Calculations on C substituting for P in CsRbCd2P2 [P-3m1] (1 in 8) with SevenNet-l3i5+D3(BJ) (machine-learned potential) yield a substitution energy E_sub of 4.0 eV.
With LAK, we obtain for a neutral vacant tin site in tetragonal PbSn2SSe2 [#139] (30-atom cell, from the pure elements) (remark: doubtful: it includes the strain energy of another functional's geometry) an energy of formation of -0.2 eV.
With r²SCAN, we obtain for the (001) surface plane of orthorhombic Bi2SSe2 [#62] (5.8 Å film) a calculated min. direct gap of 1.167 eV.
Calculations on gallium on the tin site (next to 6 S) in orthorhombic WSnS3Se [#25] (12.5% Ga) with HSE06 yield an electronic density of states near the Fermi level (within about 0.4 eV) of 0.285 states/eV per atom.
Calculations on ScCo2Al [Pm-3m] with PBEsol+DMFT yield a maximum long-time d-shell magnetic moment in the paramagnetic phase of 0.163 μ_B, a maximum equal-time d-shell moment of 1.376 μ_B and a m*/m_band of 1.483.
Calculations on monoclinic InRhF6 [#12] with PET-MAD-S 1.6+D3(BJ) (machine-learned potential) yield a lowest optical-branch frequency at the BZ center (negative for an imaginary mode) of 84.23 cm^-1.
With PBEsol, we obtain for rhombohedral La3Ag2Al7 [#166] a volume per atom of 21 Å³ per atom.
With r²SCAN, we obtain for the (010) surface plane of monoclinic RbSb [#14] (14.3 Å film) a surface energy σ of 0.3 J/m2.